- monoclinic HfO2 (P21/c), Tc on Hf's site, charge -1, spin 1, about C1 symmetry: r²SCAN on HSE06 geometries combined contribution of all hafnium atoms to the net spin magnetisation 0.02 electrons, combined contribution of all oxygen atoms to the net spin magnetisation 0.31 electrons, combined contribution of all technetium atoms to the net spin magnetisation 1.67 electrons
- ordered Hf0.5Zr0.5O2 (Pc), yttrium substituting for hafnium adjacent to lanthanum substituting for hafnium, polar orthorhombic phase, Hf and Zr in alternate (001) planes, charge -1, spin 1/2, about C1 symmetry: PBEsol on HSE06 geometries (remark: this charge is never the stable one) combined contribution of all hafnium atoms to the net spin magnetisation 0.00 electrons, combined contribution of all lanthanum atoms to the net spin magnetisation 0.04 electrons, combined contribution of all oxygen atoms to the net spin magnetisation 0.97 electrons, combined contribution of all yttrium atoms to the net spin magnetisation 0.00 electrons, combined contribution of all zirconium atoms to the net spin magnetisation 0.00 electrons